Within HSE06 + one-dimensional multiphonon theory, the point defect Sr_Ga in monoclinic gallium(III) oxide (Ga site, CN = 6 (O), d_avg = 2.00 Å, M = 1 μB (q = 0), 0 μB (q = -1)) (remark: the same atoms are lower as another defect; the carrier changes its orbital on the way; the host also self-traps holes; from an extrapolated curve; near or past the s-wave limit, so it only shows fast capture; such values missed their lab check badly, and real capture can be far faster) is found to have a σp(T = 300 K) for direct multiphonon capture of a hole at a defect of charge -1 of 1.2e-13 cm², a σp(T = 150 K) for direct multiphonon capture of a hole at a defect of charge -1 of 2.7e-13 cm², a σp(T = 450 K) for direct multiphonon capture of a hole at a defect of charge -1 of 7.1e-14 cm², a nonradiative hole capture coefficient at 300 K, direct multiphonon emission, for a centre initially in charge state -1 of 7.3e-07 cm³/s and an Ea of the hole-capture cross-section σp(T) around 300 K (initial charge state q = -1) of -0.03 eV. Within DD-r2SCAN + one-dimensional multiphonon theory with HSE06 coupling, a defect pair of vanadium on the Si site and a H interstitial defect in 4H-silicon carbide (P6₃mc) (Si_k site, net magnetic moment 1 μB when the charge is +1 and 2 μB when it is 0) (remark: from an extrapolated curve; such values missed their lab check badly, and real capture can be far faster) is found to have a σp(T = 300 K) for direct multiphonon capture of a hole at a defect of charge 0 of 1.4e-20 cm². Ag_Zn–V_O in B4 zinc(II) oxide (total magnetization (μB): 1 for q = 0, 0 for q = -1) was studied in r2SCAN + one-dimensional multiphonon theory with HSE06 coupling (remark: one charge is never the lowest (negative U); near or past the s-wave limit, so it only shows fast capture; such values missed their lab check badly, and real capture can be far faster), where its direct NMP electron capture cross section, 300 K, charge state 0 equals 1.3e-13 cm². P on N's site next to Sc on Ga's site in wurtzite GaN (P63mc) (net spin 1 μB at charge +1 and 0 μB at charge 0) was studied in HISS + one-dimensional multiphonon theory with HSE06 coupling (remark: the pair isn't bound at some charges; such values missed their lab check badly, and real capture can be far faster), where its σp(T = 300 K) for direct multiphonon capture of a hole at a defect of charge 0 equals 2.9e-16 cm². Al_Ga–V_Ga in InGaZnO₄ (IGZO) (P2/m) (ordered cation arrangement, net magnetization 1 μB (q = -2), 0 μB (q = -3), local-minimum rather than ground-state structure for q = -3) was studied in HISS + one-dimensional multiphonon theory with HSE06 coupling (remark: the carrier changes its orbital on the way; from an extrapolated curve; other routes probably dominate; near or past the s-wave limit, so it only shows fast capture; such values missed their lab check badly, and real capture can be far faster), where its σp(T = 300 K) for direct multiphonon capture of a hole at a defect of charge -3 equals 2.8e-14 cm². Within r2SCAN + one-dimensional multiphonon theory with HSE06 coupling, Ti_Hf–Nᵢ in baddeleyite-type hafnia (total magnetic moment 0 μB for q = -1 and 1 μB for q = -2, metastable configuration at q = -1) (remark: one charge is never the lowest (negative U); from an extrapolated curve; depends on where the coupling is taken; such values missed their lab check badly, and real capture can be far faster) is found to have a direct NMP electron capture cross section, 300 K, charge state -1 of 3.1e-16 cm². Within HSE06 + one-dimensional multiphonon theory, a vacancy of O in α-SnO (P4/nmm) (net spin 0 μB at charge +2 and 1 μB at charge +1) (remark: one charge is never the lowest (negative U); the carrier changes its orbital on the way; from an extrapolated curve; near or past the s-wave limit, so it only shows fast capture; such values missed their lab check badly, and real capture can be far faster) is found to have a direct NMP electron capture cross section, 300 K, charge state +2 of 1.5e-13 cm², a direct NMP electron capture cross section, 150 K, charge state +2 of 1.2e-13 cm², a direct NMP electron capture cross section, 450 K, charge state +2 of 1.4e-13 cm², an electron trapping coefficient at 300 K via direct multiphonon emission, trap charge state +2 prior to capture of 3.1e-06 cm³/s and an activation energy of the electron capture cross-section near 300 K, charge state +2 of 0.00 eV. Within HSE06 + one-dimensional multiphonon theory, the point defect Os_Ge in argutite (germania) (total magnetization (μB): 3 for q = +1, 2 for q = 0) (remark: the spin is unsure; other routes probably dominate; such values missed their lab check badly, and real capture can be far faster) is found to have a direct NMP electron capture cross section, 300 K, charge state +1 of 3.9e-20 cm², a direct NMP electron capture cross section, 150 K, charge state +1 of 3.9e-20 cm², a direct NMP electron capture cross section, 450 K, charge state +1 of 8e-20 cm², an electron trapping coefficient at 300 K via direct multiphonon emission, trap charge state +1 prior to capture of 8.8e-13 cm³/s, an activation energy of the electron capture cross-section near 300 K, charge state +1 of 0.03 eV and a σp(T = 300 K) for direct multiphonon capture of a hole at a defect of charge 0 of 5.8e-23 cm². Within HSE06 + one-dimensional multiphonon theory, Zn_Si–Cᵢ in diamond cubic silicon (Fd3̄m) (total magnetic moment 1 μB for q = -1 and 0 μB for q = -2, metastable configuration at q = -1) (remark: the same atoms are lower as another defect; such values missed their lab check badly, and real capture can be far faster) is found to have a direct NMP electron capture cross section, 300 K, charge state -1 of 1.7e-16 cm², a direct NMP electron capture cross section, 150 K, charge state -1 of 7e-17 cm², a direct NMP electron capture cross section, 450 K, charge state -1 of 2.2e-16 cm², an electron trapping coefficient at 300 K via direct multiphonon emission, trap charge state -1 prior to capture of 3.4e-09 cm³/s and an activation energy of the electron capture cross-section near 300 K, charge state -1 of 0.02 eV. Within HSE06 + one-dimensional multiphonon theory, Al on Si's site next to a vacancy of N in beta-Si3N4 (P63/m) (on the N site with 3 Si neighbours at a mean 1.73 Å, net spin 0 μB at charge +2 and 1 μB at charge +1) (remark: one charge is never the lowest (negative U); such values missed their lab check badly, and real capture can be far faster) is found to have a σp(T = 300 K) for direct multiphonon capture of a hole at a defect of charge +1 of 2.3e-21 cm², a σp(T = 150 K) for direct multiphonon capture of a hole at a defect of charge +1 of 1.4e-22 cm², a σp(T = 450 K) for direct multiphonon capture of a hole at a defect of charge +1 of 8e-21 cm², a nonradiative hole capture coefficient at 300 K, direct multiphonon emission, for a centre initially in charge state +1 of 2.6e-14 cm³/s and an Ea of the hole-capture cross-section σp(T) around 300 K (initial charge state q = +1) of 0.09 eV. Within HSE06 + one-dimensional multiphonon theory, Bi on Y's site in cubic Y2O3 (Ia-3) (on the Y site with 6 O neighbours at a mean 2.28 Å, net spin 0 μB at charge +2 and 1 μB at charge +1) (remark: one charge is never the lowest (negative U); from an extrapolated curve; other routes probably dominate; such values missed their lab check badly, and real capture can be far faster) is found to have a direct NMP electron capture cross section, 300 K, charge state +2 of 2.1e-21 cm², a direct NMP electron capture cross section, 150 K, charge state +2 of 8e-22 cm², a direct NMP electron capture cross section, 450 K, charge state +2 of 1.5e-20 cm², an electron trapping coefficient at 300 K via direct multiphonon emission, trap charge state +2 prior to capture of 3.4e-14 cm³/s and an activation energy of the electron capture cross-section near 300 K, charge state +2 of 0.09 eV. Co on Ti's site in rutile TiO2 (P42/mnm) (net spin 1 μB at charge 0 and 2 μB at charge -1, in a metastable form at charge -1) was studied in r2SCAN + one-dimensional multiphonon theory with HSE06 coupling (remark: the same atoms are lower as another defect; a lower electronic state was found; depends on the cell's size; such values missed their lab check badly, and real capture can be far faster), where its direct NMP electron capture cross section, 300 K, charge state 0 equals 2.4e-17 cm². Within r2SCAN + one-dimensional multiphonon theory with HSE06 coupling, C_Si–Hᵢ in alpha-quartz silicon dioxide (total magnetic moment 0 μB for q = +1 and 1 μB for q = 0, metastable configuration at q = +1) (remark: it has rearranged away from the named sites; one charge is never the lowest (negative U); one vibration describes it poorly; from an extrapolated curve; other routes probably dominate; such values missed their lab check badly, and real capture can be far faster) is found to have a direct NMP electron capture cross section, 300 K, charge state +1 of 2.7e-14 cm². Bi on Sn's site in rutile SnO2 (P42/mnm) (net spin 0 μB at charge +1 and 1 μB at charge 0) was studied in DD-r2SCAN + one-dimensional multiphonon theory with HSE06 coupling (remark: from an extrapolated curve; near or past the s-wave limit, so it only shows fast capture; such values missed their lab check badly, and real capture can be far faster), where its direct NMP electron capture cross section, 300 K, charge state +1 equals 2.6e-12 cm². Within HSE06 + one-dimensional multiphonon theory, the point defect Hg_Al in α-aluminum oxide (R3̄c) (total magnetization (μB): 1 for q = 0, 0 for q = -1) (remark: the carrier changes its orbital on the way; from an extrapolated curve; other routes probably dominate; such values missed their lab check badly, and real capture can be far faster) is found to have a σp(T = 300 K) for direct multiphonon capture of a hole at a defect of charge -1 of 2.6e-18 cm², a σp(T = 150 K) for direct multiphonon capture of a hole at a defect of charge -1 of 3e-18 cm², a σp(T = 450 K) for direct multiphonon capture of a hole at a defect of charge -1 of 2.9e-18 cm², a nonradiative hole capture coefficient at 300 K, direct multiphonon emission, for a centre initially in charge state -1 of 2.1e-11 cm³/s and an Ea of the hole-capture cross-section σp(T) around 300 K (initial charge state q = -1) of 0.00 eV. S_Ge–Fᵢ in germanium-I (total magnetization (μB): 1 for q = 0, 0 for q = -1) was studied in DD-r2SCAN + one-dimensional multiphonon theory with HSE06 coupling (remark: one charge is never the lowest (negative U); it has rearranged away from the named sites; one vibration describes it poorly; such values missed their lab check badly, and real capture can be far faster), where its direct NMP electron capture cross section, 300 K, charge state 0 equals 7.6e-16 cm².